First-principles data

| Crystal | Space group | System | experiment | Theory | Remark | Result |
|---|---|---|---|---|---|---|
| perovskite SrTiO3 with 1 Sr for Ti and 1 O vacancy in 8 formula units | - | lowest arrangement found, stress-free, space group P1, pseudocubic axes a ≤ b ≤ c | - | PBEsol | not checked against measurements | lattice constant a 3.903 Å; lattice constant b 3.958 Å; lattice constant c 3.990 Å; volume per formula unit 61.64 Å³; mean bond angle at the anions that join octahedra 162.3 degrees; largest deviation of a cell angle from 90° 0.3 degrees |
| layered hexagonal (held flat) GaN with Sc on 16.7% of the cation sites | - | clamped to the wurtzite phase's (0001) plane at 0% biaxial strain, one quasi-random Ga40Sc8N48 cell | - | r2SCAN | not checked against measurements | lattice constant a 3.242 Å; lattice constant c 5.004 Å |
| layered hexagonal (held flat) Al0.67Sc0.33N with B on 8.33% of the cation sites | - | stress-free, one quasi-random Al28Sc16B4N48 cell | - | PBEsol | not checked against measurements | lattice constant a 3.368 Å; lattice constant c 4.387 Å |
| Mo2N | I41/amd | - | a = 4.204 Å (β, tetragonal) | RPBE | the lattice has imaginary phonons at 295 K in one or more functionals | lattice constant a 4.2728 Å; lattice constant c 8.0622 Å |